Within DFT-HSE06, the neutral V_O defect (3-fold site) in YWO4 (Cmmm, orthorhombic) (24-atom supercell, elemental reference states) (remark: doubtful: it includes the strain energy of another functional's geometry) is found to have an energy of formation of 5.26 eV.
The neutral Mg_Zn defect (site 2 of 2) in MgZn2O3 (Pmn21, orthorhombic) (48-atom supercell, elemental reference states) was studied in DFT-HSE06 (remark: doubtful: it includes the strain energy of another functional's geometry), where its energy of formation equals -2.29 eV.
The neutral Se_Te defect (site 3 of 7) in Sn4Ge4SeTe7 (P1, triclinic) (32-atom supercell, elemental reference states) was studied in DFT (LDA) (remark: doubtful: it includes the strain energy of another functional's geometry), where its energy of formation equals -0.07 eV.
Within DFT-r2SCAN, a neutral Al vacancy (next to 8 Al, 1 Mo, 1 Ti and 2 W) in TiWMoAl9 (Fmm2) (36-atom cell, from the pure elements) is found to have an energy of formation of 0.89 eV.
Within DFT-PBEsol, the neutral N_i defect in SrMg11Ni (P-1, triclinic) (26-atom supercell, elemental reference states) is found to have an energy of formation of -1.18 eV.
The neutral H_i defect in Cs2LaLuS4 (P-3m1, trigonal) (32-atom supercell, elemental reference states) was studied in BEEF-vdW (remark: doubtful: it includes the strain energy of another functional's geometry), where its energy of formation equals 1.90 eV.
Within DFT-r2SCAN, the neutral V_Si defect (next to 4 Hf, 1 Nb and 4 Si) in HfTiNbSi6 (Cm, monoclinic) (36-atom supercell, elemental reference states) is found to have an energy of formation of 2.05 eV.
Within r2SCAN+rVV10, the neutral V_Tl defect in Tl2CuNiF6 (P4/mmm, tetragonal) (30-atom supercell, elemental reference states) (remark: not the ground state) is found to have an energy of formation of 2.89 eV.
Within PET-OMat-S (machine-learned potential), the neutral Ag_Pd defect in ZrPdAg (P63/mmc, hexagonal) (36-atom supercell, elemental reference states) (remark: doubtful: the cell's symmetry or starting geometry may have kept it from a lower structure) is found to have an energy of formation of 1.26 eV.
The neutral Ti_Cu defect (site 2 of 2) in Ti5Cu3 (P4/mmm, tetragonal) (Cu-rich case, periodic cell with 32 atoms) was studied in DFT-r2SCAN, where its energy of formation equals 0.90 eV.
Within DFT (LDA), the neutral V_O defect (site 4 of 5) in Cs2Al2P2O9 (P-1, triclinic) (45-atom supercell, elemental reference states) (remark: doubtful: it includes the strain energy of another functional's geometry) is found to have an energy of formation of 4.54 eV.
Within SCAN+rVV10, the neutral H_i defect in CsSnGaF6 (P1, triclinic) (27-atom supercell, elemental reference states) (remark: doubtful: it includes the strain energy of another functional's geometry) is found to have an energy of formation of 1.64 eV.